DFT results

Crystal  Symmetry  System  Functional  Remark  Result
NbAl3  I4/mmm  Sb on Nb's site  optB86b-vdW on r²SCAN geometries  not checked against measurements  solution energy (against bulk Sb and bulk Nb) 4.89 eV
Sn interstitial in a-Ta3N5  -  charge +4, Fermi level at mid-gap, mean over cells' lowest sites  r²SCAN  not checked against measurements; a learned potential made the glass  solution energy (against bulk Sn) -1.25 eV; solution energy (against a free Sn atom) -4.38 eV